DFT results

Li2ScBiS4 [C2/m], (010)-oriented surface, thickness t = 3.8 Å | LDA (remark: doubtful: it includes the strain energy of another functional's geometry) | surface energy γ: 0.65 J/m^2
Sc3In2N5 [C2/m] | GGA-PBE | lattice parameter a: 10.71 Å | unit-cell parameter b: 3.266 Å | length of lattice vector c: 7.970 Å
SnSi3Ge4 [P-43m], neutral Si_Ge, 32 atoms per supercell, pure elements as reference | GGA-PBEsol | formation energy E_f: 0.03 eV
indium nitride, (10-10)-oriented surface, thickness t = 6.1 Å | PET-MAD-S 1.6 (machine-learned potential) | surface energy γ: 1.31 J/m^2
Sb4Se3Te3 [Pm], ultrathin sheet, 2-layer slab | PBE+D3(BJ) | average nearest-neighbor distance: 2.877 Å | thickness d from the bottommost to the topmost atom: 17.09 Å | average interlayer spacing: 9.754 Å
Ga5AlN6 [R3] | GGA-PBE | second-order elastic constant C13: 82.71 GPa | second-order elastic constant C33: 361.0 GPa | second-order elastic constant C44: 91.74 GPa | Poisson's ratio νH in the Hill approximation: 0.248 | Vickers hardness (empirical model): 16.08 GPa
iron diarsenide [Pnnm], (010)-oriented surface, thickness t = 12.0 Å | GGA-PBE | electron work function: 4.91 eV
Ru2PtNi [P4mm] | GGA-PBE | second-order elastic constant C13: 186.8 GPa | second-order elastic constant C33: 359.9 GPa | second-order elastic constant C44: 152.2 GPa | Poisson's ratio νH in the Hill approximation: 0.273 | polycrystalline longitudinal elastic wave velocity vl: 5.617 km s⁻¹ | transverse wave speed cT in a polycrystalline solid: 3.140 km s⁻¹
SnPtSe2S2, ultrathin sheet | GGA-PBE (remark: doubtful: it includes the strain energy of another functional's geometry) | E_mix (reference: SnPtS4 and SnPtSe4 sheets of the same type): 20.62 meV atom⁻¹
HfSnSSe3 [P3m1], neutral V_Se (site 3 of 3), 24 atoms per supercell | r²SCAN+D3(BJ) (remark: doubtful: the moment doesn't fit the electron count, so bands are partly filled on this k-mesh) | total magnetic moment per cell: 1.452 μ_B | largest on-site spin moment: 0.218 μ_B
LuN [Fm-3m], (001) surface, 7.1 Å film | GGA-PBE | surface energy γ: 1.17 J/m^2
LiSbSe2 [Cm] | SevenNet-0 (machine-learned potential) (remark: doubtful) | formation energy from the elements: -0.62 eV atom⁻¹